MoB on In2AsP(001) by r2SCAN with HSE06 band edges (remark: this method failed its lab check) → Ec − EF at the interface -0.02 eV, EF − Ev at the interface 0.77 eV
Cmcm ZrSi2(001) on P21/c ZrO2(110) by r2SCAN+rVV10 with HSE06 band edges (remark: this method failed a lab check: a barrier's change between two metals on one substrate) → Ec − EF at the interface 1.38 eV, EF − Ev at the interface 3.82 eV
ThGe(100) [Fm-3m] on top of In4Te3(010) [Pnnm] by r2SCAN+rVV10 with HSE06 band edges (remark: this method failed a lab check: a barrier's change between two metals on one substrate) → Ec − EF at the interface 0.28 eV, EF − Ev at the interface 0.19 eV
YCo5(10-10) [P6/mmm] on top of CaMgC2O6(10-14) [R-3] by r2SCAN+rVV10 with HSE06 band edges (remark: this method failed a lab check: a barrier's change between two metals on one substrate) → Ec − EF at the interface 1.96 eV, EF − Ev at the interface 5.24 eV
Y2BiO2(101) [I4/mmm] on top of CuBSe2(110) [I-42d] by r2SCAN+rVV10 with HSE06 band edges (remark: this method failed a lab check: a barrier's change between two metals on one substrate) → Ec − EF at the interface 1.01 eV, EF − Ev at the interface 1.33 eV
PdTe2/SiGe(110) interface by r2SCAN with HSE06 band edges (remark: this method failed its lab check) → Ec − EF at the interface 0.62 eV, EF − Ev at the interface 0.41 eV
HfPt3 on BeTe(001) by r2SCAN with HSE06 band edges (remark: this method failed its lab check) → Ec − EF at the interface 1.77 eV, EF − Ev at the interface 0.64 eV
YAg/GaN(000-1) interface by r2SCAN with HSE06 band edges (remark: this method failed its lab check) → Ec − EF at the interface 0.21 eV, EF − Ev at the interface 2.94 eV